| Formula | Symmetry | System | Theory | Remark | Result |
|---|---|---|---|---|---|
| K<sub>2</sub>TeBrCl<sub>5</sub> | I4mm | ε_[100] = -1.2%, uniaxial | DFT-PBEsol | - | average volume per atom 29 A^3/atom |
| silver hydrogen fluoride (AgHF<sub>2</sub>) | P6<sub>3</sub>/mmc | +2.4% isotropic strain within the (0001) plane | GLLB-SC | doubtful: the differences between the cells may be largely numerical noise or rounding | CBM effective mass 0.69 m_e |
| Y3PbB | Pm-3m | - | PET-OMat-S (machine-learned potential) | - | lowest Γ-point phonon frequency excluding acoustic modes (imaginary reported as negative) 72.42 cm⁻¹ |
| CsRbNiBr5 | Imm2 | - | WC | - | total magnetic moment per atom 0.1 μ_B/atom |
| TaNb<sub>5</sub>N<sub>6</sub> | Amm2 | - | DFT-r2SCAN | - | ΔH<sub>f</sub> -1.4 eV per atom |
| C<sub>4</sub>H<sub>5</sub>NO<sub>4</sub>Se | P-1 | ε_[010] = +1.6%, uniaxial | MACE-MPA-0+D3(BJ) (machine-learned potential) | doubtful: a label or description may not fit the structure that was computed | E(ε) − E(0) 0.216 meV/atom; uniaxial stress (tension positive) 0.313 GPa |
| Co6Pt2FeNi | Amm2 | - | EAM (force field) | - | Voigt–Reuss–Hill shear modulus 53.91 GPa; Young's modulus E in the Hill approximation 147.9 GPa; Poisson's ratio (Voigt–Reuss–Hill average) 0.372; polycrystalline longitudinal elastic wave velocity v<sub>l</sub> 4.658 km/s; aggregate shear-wave velocity V<sub>S</sub> 2.106 km/s; θ<sub>D</sub> from the mean sound velocity 311.2 K |
| TaMnAl<sub>2</sub> | P4/mmm | - | DFT-r2SCAN | doubtful: it relaxed to a cell whose proportions differ from the given one's by over 8% | lowest Γ-point phonon frequency excluding acoustic modes (imaginary reported as negative) 125.6 cm⁻¹ |
| Ca<sub>3</sub>Ag<sub>2</sub>Ga | P4/mmm | +1% isotropic strain within the (100) plane | HISS | - | density of electronic states g(E) within roughly 0.2 eV on either side of the Fermi level 0.526 states/eV per atom; E(ε) − E(0) 1.097 meV/atom; average in-plane stress (tensile positive) 0.695 GPa |
| TiSe2 | P63mc | at 3 GPa | r²SCAN+rVV10 | doubtful: the average over energy may be far from the value at the Fermi level itself, and can even change the other way | density of electronic states g(E) within roughly 0.2 eV on either side of the Fermi level 0.285 states/eV per atom |
| TiCo | Pm-3m | - | LDA (VWN) | - | density of electronic states g(E) within roughly 0.2 eV on either side of the Fermi level 1.350 states/eV per atom; avg. Fermi velocity v<sub>F</sub> 3.284 10⁵ m/s; largest on-site spin moment 0.000 Bohr magnetons |
| NiCu<sub>5</sub> | Cmmm | at p = 2.5 GPa | DFT-HSE06 | - | calculated band gap 0.0 eV |
| dicalcium germanate (Ca<sub>2</sub>GeO<sub>4</sub>) | Ama2 | - | SCAN | doubtful: it includes the strain energy of another functional's geometry | ΔH<sub>f</sub> -2.7 eV per atom |
| ordered Ba<sub>2</sub>AlGeAs<sub>0.5</sub>P<sub>0.5</sub> | Pm | - | DFT-r2SCAN | - | ΔH<sub>f</sub> -0.9 eV per atom |
| Ba<sub>2</sub>Cu<sub>2</sub>BiAs | P-6m2 | - | BLYP | - | calculated band gap 0.0 eV |
| Cd<sub>3</sub>S<sub>2</sub>Te | Cm | Cm ordering | MACE-MPA-0+D3(BJ) (machine-learned potential) | - | average volume per atom 28 A^3/atom |
| Li<sub>2</sub>SiSeO<sub>6</sub> | R3 | - | HSE06+BSE | - | binding energy of the lowest zero-momentum exciton 2.011 eV; E<sub>X</sub> (lowest bright state) 4.571 eV; refractive index at 589 nm including excitonic effects 1.858 |
| Zr<sub>2</sub>Ag<sub>2</sub>Tl<sub>3</sub>Sn | Fmmm | - | DFT (LDA) | doubtful: it includes the strain energy of another functional's geometry | ΔH<sub>f</sub> -0.1 eV per atom |
| Sr<sub>2</sub>RuAlSe<sub>6</sub> | Fm-3m | - | HSE12s | - | largest on-site spin moment 1.056 Bohr magnetons |
| Pt<sub>2</sub>CoPdNi<sub>4</sub>Si<sub>4</sub> | Amm2 | - | mBEEF | - | calculated band gap 0.0 eV |
| Ir4Pt6Ni2CuAu3 | P1 | at 3 GPa | DFT-PBEsol | - | density of electronic states g(E) within roughly 0.4 eV on either side of the Fermi level 1.161 states/eV per atom |
| C<sub>9</sub>H<sub>7</sub>P<sub>3</sub> | P-1 | - | rVV10 | - | ΔH<sub>f</sub> 0.2 eV per atom |
| BeTiIrAl | F-43m | - | N12 | - | m<sub>h</sub>* (harmonic average over directions) 0.639 m_e; Voigt–Reuss–Hill shear modulus 100.8 GPa; Young's modulus E in the Hill approximation 256.3 GPa; elastic stiffness coefficient c<sub>11</sub> 252.4 GPa; elastic stiffness coefficient c<sub>12</sub> 153.7 GPa |
| NaZr<sub>2</sub>Cl<sub>6</sub> | P-31m | - | SCAN | - | density of electronic states g(E) within roughly 0.2 eV on either side of the Fermi level 0.965 states/eV per atom |